1. β-Li3AsO4, biaxially strained by +0.5% in the (001) plane: PBE maximum first-shell Li–neighbour separation r_max 2.035 angstrom, perpendicular strain ε⊥ along the (001) normal -0.290 %
2. GeBi2Sb2Se7 in P3m1, -1% biaxial strain in the (0001) plane: rVV10 E_strained − E_unstrained 1.512 meV per atom, average in-plane stress (σxx + σyy)/2 (tensile > 0) -0.867 GPa
3. Cu3AgI4 in #215: LDA E_f -0.34 eV atom⁻¹
4. La3AgGeS7 in #173, +2% (0001) biaxial strain, out-of-plane dimension fixed: PBE effective mass of electrons 1.24 m_e